Calculated properties

| Formula | System | Method | Remark | Result |
|---|---|---|---|---|
| Si(100)-(2×1), with one NH2 and one H on each dimer, and every NH2 on the same side of the row | reaction N-H* + Si2Cl6 → N-Si(SiCl3)Cl2* + HCl (first ligand exchange; SiCl3 = trichlorosilyl), 1.18 nm² cell | transition-state theory on RPBE//r2SCAN+rVV10 | r2SCAN+rVV10 missed its lab check on barriers; the products lie above the transition state | log10 of the pseudo-first-order rate constant (s⁻¹) for reaction of a free site with the gas at 1 Torr and 100 °C -20.6; log10 of the pseudo-first-order rate constant (s⁻¹) for reaction of a free site with the gas at 1 Torr and 200 °C -16.7; log10 of the pseudo-first-order rate constant (s⁻¹) for reaction of a free site with the gas at 1 Torr and 300 °C -14.1; log10 of the pseudo-first-order rate constant (s⁻¹) for reaction of a free site with the gas at 1 Torr and 400 °C -12.3 |
| hydroxylated (101) surface of α-cristobalite SiO2, 4.9 OH nm⁻², all single silanols | reaction O-HfCl2(OH)* + H2O → O-HfCl(OH)2* + HCl (co-reactant's ligand exchange; following O-H* + HfCl4 → O-HfCl3* + HCl and then O-HfCl3* + H2O → O-HfCl2(OH)* + HCl; the grafted Hf is bonded to one O and one OH of the surface), lateral cell area of 1.63 nm² | transition-state theory on r2SCAN+rVV10 | this method missed its lab check on barriers; the products lie above the transition state | log10 of the gas-surface reaction rate in s⁻¹ per free site at a reactant gas pressure of 1 Torr and 200 °C 2.7; log10 of the gas-surface reaction rate in s⁻¹ per free site at a reactant gas pressure of 1 Torr and 300 °C 2.7; log10 of the gas-surface reaction rate in s⁻¹ per free site at a reactant gas pressure of 1 Torr and 400 °C 2.8; log₁₀ of the first-order rate constant for reaction from the adsorbed state, in s⁻¹, at 100 °C 2.2; log₁₀ of the first-order rate constant for reaction from the adsorbed state, in s⁻¹, at 200 °C 4.6; log₁₀ of the first-order rate constant for reaction from the adsorbed state, in s⁻¹, at 300 °C 6.3 |